AlIn2N2P in P3m1, [11-20]–[1-100] shear strain: +1.12%; BLYP; DOS near E_F (about ±0.2 eV) 0.100 states/eV per atom
In2NSb in P3m1; DFT-LDA; DOS near E_F (about ±0.2 eV) 0.360 states/eV per atom
LaYZn2Ga2 in P-3m1; LDA (VWN); DOS near E_F (about ±0.2 eV) 0.529 states/eV per atom
MgHfPtZn in P42/mmc, (001)-plane biaxial strain: +3.6%; HSEsol+SOC; DOS near E_F (about ±0.2 eV) 0.347 states/eV per atom; direction-averaged in-plane stress σ_ip (positive for tension) 7.713 GPa
Pd3Se2 in R32; HSEsol; DOS near E_F (about ±0.2 eV) 0.276 states/eV per atom; G_VRH 37.66 GPa; VRH Young's modulus 101.3 GPa; elastic stiffness c11 166.7 GPa; elastic stiffness c12 108.8 GPa; elastic stiffness c13 65.49 GPa
Mn4Ir2Co in R-3m; GGA-PBEsol; DOS near E_F (about ±0.2 eV) 1.135 states/eV per atom; spin polarization ratio near the Fermi energy 55.15 %; highest spin moment of any atom 3.153 Bohr magnetons
Hf3ZrO2Te2 in P3m1; r²SCAN; DOS near E_F (about ±0.2 eV) 0.548 states/eV per atom; G_VRH 39.15 GPa; VRH Young's modulus 106.5 GPa; elastic stiffness c11 167.1 GPa; elastic stiffness c12 110.0 GPa; elastic stiffness c13 85.95 GPa
WAu3 in Pmmn; BLYP; DOS near E_F (about ±0.2 eV) 1.244 states/eV per atom
CuAu-type NbIr; WC; DOS near E_F (about ±0.2 eV) 0.804 states/eV per atom; Fermi velocity averaged over the Fermi surface 6.279 10⁵ m/s
Sc5Co4Pd in P4/mmm, -1% biaxial strain in the (001) plane; GGA-PBEsol; DOS near E_F (about ±0.2 eV) 0.464 states/eV per atom; direction-averaged in-plane stress σ_ip (positive for tension) -2.187 GPa
FePt6Ni in P4/mmm; PBEsol+SOC; DOS near E_F (about ±0.2 eV) 1.165 states/eV per atom; highest spin moment of any atom 3.099 Bohr magnetons; maximum absolute m_orb over all atomic sites 0.092 Bohr magnetons
Ba3Ni in Cmmm; r2SCAN+rVV10; DOS near E_F (about ±0.2 eV) 0.745 states/eV per atom; Fermi velocity averaged over the Fermi surface 3.084 10⁵ m/s